Simulation summary

According to r²SCAN, F6 Fe2 Li1 Na1 [Amm2] (antiferromagnetic order between adjacent (100) planes) (remark: doubtful: it includes the strain energy of another functional's geometry) has an energy relative to the ferromagnetic start of -12.41 meV per Fe atom.

According to GGA-PBEsol, Hf2 N3 Nb1 [P-3m1] has a density of states within about 0.2 eV of the Fermi level of 0.314 states/eV per atom.

According to GGA-PBE, Ba1 Hf2 O6 Sr1 [Pmm2] has a lattice constant a of 4.178 Å, a lattice constant b of 8.356 Å, a lattice constant c of 4.178 Å, a density of 7.718 g/cm³ and a mean distance to the nearest neighbour of 2.252 Å.

At the MACE-MPA-0 (machine-learned potential) level, ScAg3C [Pm-3m] shows a formation energy of 0.60 eV/atom.

At the DFT-LDA level, Co3 Fe1 [Cmmm] ((001)-plane biaxial strain: -2.4%) shows a density of states within about 0.2 eV of the Fermi level of 1.797 states/eV per atom, a mean Fermi velocity of 2.834 10⁵ m/s, a spin polarisation near the Fermi level of 1.22 % and a largest spin moment on one atom of 0.077 μB.

At the SevenNet-l3i5 (machine-learned potential) level, rock-salt SnSe ((001)-plane biaxial strain: -0.8%) shows an energy relative to the unstrained cell of 1.387 meV/atom and a mean in-plane stress, positive in tension of -1.017 GPa.

At the PBE+D3(BJ) level, Zn3Bi2S2Cl8 [C2/m] (-0.5% biaxial strain in the (001) plane) shows a lattice constant a of 12.33 Å, a lattice constant b of 7.178 Å, a lattice constant c of 8.995 Å, a density of 4.527 g/cm³, a mean distance to the nearest neighbour of 2.548 Å and a shortest distance from Bi to its first shell of neighbours of 2.664 Å.

At the r²SCAN level, Bi1 Li2 S4 Sb1 [Pmma] (at p = 1.5 GPa) shows a volume of 20.3 Å³/atom.

At the PET-OMat-S (machine-learned potential) level, P2 Pt1 Zn1 [R3m] shows a shear modulus (Hill average) of 9.54 GPa, a Young's modulus (Hill average) of 27.64 GPa, an elastic constant C11 of 120.9 GPa, an elastic constant C12 of 101.1 GPa, an elastic constant C13 of 64.06 GPa and an elastic constant C33 of 108.7 GPa.

At the PET-OMAD-S (machine-learned potential) level, HfTiGe2 [R-3m] shows a shear modulus (Hill average) of 52.46 GPa, a Young's modulus (Hill average) of 136.6 GPa, an elastic constant C11 of 183.0 GPa, an elastic constant C12 of 65.64 GPa, an elastic constant C13 of 96.78 GPa and an elastic constant C33 of 151.7 GPa.

According to GGA-PBE, Ge5 Si4 Sn1 [Imm2] (+3% shear deformation between [001] and [100]) has a mean distance to the nearest neighbour of 2.439 Å, a shortest distance from Si to its first shell of neighbours of 2.419 Å and a longest distance from Si to its first shell of neighbours of 2.473 Å.

According to GGA-PBE, Ba1 Mg1 S2 [R-3m] has a volume of 25.0 Å³/atom.